DFT results

compound & space group & case & method & work function [eV] \\
\hline
C$_2$Cr$_2$Nb(023) surface & Cmcm, orthorhombic & - & r2SCAN & 4.44 \\
MgPdTe(110) surface & F$\bar{4}$3m, cubic & - & r²SCAN+rVV10 & 4.00 \\
Co$_2$LiSi(331) surface & Fm$\bar{3}$m, cubic & no spin & r2SCAN & 3.78 \\
D8m Cr$_5$Si$_3$(101) surface & - & - & r2SCAN & 4.40 \\
VTcO3 & R3c & (11-20) surface & r2SCAN & 4.37 \\
La$_3$Ni$_{26}$(01$\bar{1}$1) surface & P$\bar{3}$m1, trigonal & - & r2SCAN & 3.57 \\
N$_5$V$_4$(130) surface & I4/m, tetragonal & - & r2SCAN & 4.26 \\
Co$_3$Si(111) surface & Fm$\bar{3}$m, cubic & - & r2SCAN & 4.92 \\